Calculated properties

Formula	Symmetry	Case	Functional	Remark	Result
a-InGaZnO4 (cooling rate 270 K/ps)	-	Zn atom (bonded to 4 O; 3.85 Å from the defect) at interstitial H (charge -1; as H on metal; nearest metals Ga at 1.6 Å, Ga at 2.0 Å, In at 2.6 Å, Zn at 3.5 Å and Zn at 3.5 Å)	DFT-r2SCAN	such values missed their lab check; a learned potential made the glass; usually not the lowest form at this charge	zinc-67 quadrupolar coupling C_Q 18.7 MHz; asymmetry parameter of the nuclear quadrupole interaction 0.81
amorphous In-Ga-Zn oxide (In:Ga:Zn = 2:1:1)	-	O atom (bonded to 3 In and 1 Zn; 2.96 Å from the defect) at interstitial H (charge -1; as H on metal; nearest metals Ga at 1.9 Å, In at 2.0 Å, Zn at 2.5 Å, In at 3.0 Å and In at 3.1 Å)	DFT-r2SCAN	not checked against measurements; a learned potential made the glass; usually not the lowest form at this charge; without the cell's charged background, about 0.2 eV higher per unit of positive charge; with the core hole its sign may differ	initial-state O 1s binding energy relative to the average for oxygen in the defect-free film -0.10 eV; ΔE_B(O 1s, initial state) with respect to the same site in the defect-free cell -0.06 eV
alpha-Al2O3	R-3c	interstitial Au	DFT-HSE06	the guest may have taken a host atom's site	shortest Au–O bond length, q = +5 1.94 Å; shortest Au–O bond length, q = +4 1.95 Å; shortest Au–O bond length, q = +3 2.02 Å; shortest Au–O bond length, q = +2 2.02 Å; shortest Au–O bond length, q = +1 2.02 Å
amorphous 3:1:2 indium-gallium-zinc oxide	-	Zn atom (bonded to 4 O at 1.89 to 2.02 Å), melt-quench model no. 2, without defects	LAK on r²SCAN geometries	such values missed their lab check; a learned potential made the glass	zinc-67 quadrupolar coupling C_Q 18.0 MHz
elementary step Ru(cyclo[C(CH2CH2)CHCHCHCHCH])(CHD)* → Ru(CHD)* + cyclo[C(CH2CH2)CHCHCHCHCH]* over Ru(10-15)	-	chd: 1,3-cyclohexadiene	r²SCAN+rVV10//rev-vdW-DF2	this method puts whole depositions too far uphill; a bond is so stretched that an adsorbate may be little more than its pieces	energy of reaction with all species adsorbed separately -1.12 eV
polar orthorhombic (Pca21) HfO2 with Ce on 12.5% of the cation sites, with the dopants filling adjacent cation planes in turn, normal to the polar phase's c axis	-	stress-free, Hf28Ce4O64 cell, lowest unconstrained path found for polarization reversal in 32 formula units	DFT-PBEsol	not checked against measurements	ΔE_sw (switching barrier) 42.5 meV per formula unit
free-standing rock-salt (Fm-3m) MgO(210) slab with 16 cation layers	-	2×1 slab model with a 39 Å² cross section, 2 HF added to each of its two faces	r²SCAN+rVV10	not checked against measurements	avg. bond length of surface F (CN = 2) 1.95 Å; Bader partial charge averaged over surface fluorine atoms bridging 2 cations -0.88 e; avg. bond length of surface O (CN = 5) 2.06 Å; Bader partial charge averaged over surface oxygen atoms bridging 5 cations -1.65 e; mean metal–ligand bond length of surface OH species attached to 4 metal centres 2.11 Å; average Bader charge on surface OH groups coordinated to 4 metal atoms -0.85 e
Al-doped rutile TiO2 with 2 Al replacing Ti and 1 O vacancy per 16 formula units	-	lowest-energy ordering found, (110) film commensurate with its IrO2 substrate, monoclinic Cm, ideal rutile axes chosen so that a ≤ b, single domain, mechanically clamped response at 0 K	DFT (LDA)	the same calculation in r2SCAN+rVV10 missed its lab check; the rutile cell can't hold a distortion that may lower it; for one orientation of the dopants; the cell is polar, so this may be a frozen ferroelectric's response; undoped rutile TiO2 comes out much too soft	lowest principal value of the static dielectric constant κ 46.7; median eigenvalue of the static permittivity tensor ε_s 73.0; largest principal static dielectric constant 85.6